DFT results

compound & system & method & remark & stable charge across the gap of Si0.75Ge0.25 [e] \\
\hline
a Si dangling bond (backed by two Ge and one Si) with added SH near the interface of HfO2/SiO2 on Si0.75Ge0.25(001) strained to Si & 0.6 Å into the Si0.75Ge0.25 from interface 4, the lower (001) face of Si0.75Ge0.25 against SiO2 & r2SCAN & one site in one model; shallow levels aren't counted; a lower structure may be missing & 0.00 \\
O vacancy near the SiO2/Si0.75Ge0.25(001) interface, with Si0.75Ge0.25 strained to Si & 0.3 Å into the Si0.75Ge0.25 from interface 1, at a site bonded to 2 Si & HSE06 & one site in one model; shallow levels aren't counted & 0.00 \\